Computed values

1. α-quartz silicon(IV) oxide, boron–magnesium defect pair (B_Si–Mg_Si), charge 0, spin 1/2, about C1 symmetry, nucleus: Si with 4 O at 1.60 to 1.61 Å, 3.59 Å from the atom with the most spin: r2SCAN on HSE06 geometries (remark: the isotropic part lacks core polarization) isotropic hyperfine constant a(²⁹Si) 0.46 MHz, ²⁹Si anisotropic HFCC A_aniso (A∥ = A_iso + 2A_aniso) -0.29 MHz
2. diamond cubic Si [Fd-3m], interstitial Cd, charge +1, spin 1/2, about Td symmetry, nucleus: Si with 4 Si at 2.35 to 2.36 Å, 4.55 Å from the atom with the most spin, mean of 12 alike: PBEsol on HSE06 geometries (remark: this charge is never the stable one; probably depends on the cell's size; the isotropic part lacks core polarization) isotropic hyperfine constant a(²⁹Si) -1.19 MHz, ²⁹Si anisotropic HFCC A_aniso (A∥ = A_iso + 2A_aniso) -0.74 MHz
3. 4H-SiC [P63mc], Mn on Si's site, 4H polytype, charge -2, spin 5/2, on the hexagonal site of Si, about C3v symmetry, nucleus: Si with 4 C at 1.82 to 1.90 Å, 3.08 Å from the atom with the most spin, mean of 3 alike: PBEsol on HSE06 geometries (remark: the isotropic part lacks core polarization) isotropic hyperfine constant a(²⁹Si) -5.53 MHz, ²⁹Si anisotropic HFCC A_aniso (A∥ = A_iso + 2A_aniso) -0.44 MHz
4. beta-trisilicon tetranitride [P63/m, no. 176], oxygen–oxygen defect pair (O_i–O_i), charge -1, spin 1/2, about C1 symmetry, nucleus: Si with 4 N at 1.72 to 1.75 Å, 2.65 Å from the atom with the most spin: HSE06 (remark: the isotropic part lacks core polarization) isotropic hyperfine constant a(²⁹Si) -54.4 MHz, ²⁹Si anisotropic HFCC A_aniso (A∥ = A_iso + 2A_aniso) -4.79 MHz
5. HfSiO4 [I41/amd], vacancy of O next to a vacancy of O, charge +1, spin 1/2, about C2v symmetry, nucleus: Si with 4 O at 1.62 to 1.65 Å, 5.43 Å from the atom with the most spin, mean of 2 alike: HSE06 (remark: the isotropic part lacks core polarization) isotropic hyperfine constant a(²⁹Si) -11.5 MHz, ²⁹Si anisotropic HFCC A_aniso (A∥ = A_iso + 2A_aniso) -0.49 MHz
6. sinoite (disilicon dinitride oxide), phosphorus–hydrogen defect pair (P_Si–H_i), charge -1, spin 1/2, about C1 symmetry, nucleus: Si with 1 O at 1.62 Å and 3 N at 1.73 to 1.74 Å, 3.11 Å from the atom with the most spin: DD-PBE0 on HSE06 geometries (remark: this charge is never the stable one; the isotropic part lacks core polarization) isotropic hyperfine constant a(²⁹Si) -17.9 MHz, ²⁹Si anisotropic HFCC A_aniso (A∥ = A_iso + 2A_aniso) -1.61 MHz